DFT results

crystal	symmetry	case	theory	remark	calculated E_g (direct) [eV]
SrZrAs₂O₈	C2/m, No. 12	at 4 gigapascals	HSE06	-	5.554
sodium yttrium sulfide (NaYS₂)	R3̄m, No. 166	-	HSE06	-	4.184
ordered Rb₀.₅K₁.₅ZnAsH	Pm, No. 6	ε_[001] = -3.6%, uniaxial	M06-SX	-	2.570
Ag2Pb2S3	C2/m	on the lattice of Na2Pb2S3	LC-ωPBE	-	5.963
Li₂ZnSnSe₂Te₂	C2, No. 5	using the Li₂CdSnSe₂Te₂ cell parameters	HSE06	-	1.566
cadmium germanium nitride (CdGeN₂)	I4̄m2, No. 119	-	LAK	doubtful: the gap is so narrow that the bands may be crossed or inverted	1.045
LiNbTe₂	P6₃/mmc, No. 194	-	SCAN0	-	2.048
2H delafossite silver aluminate	-	-	WC	-	2.578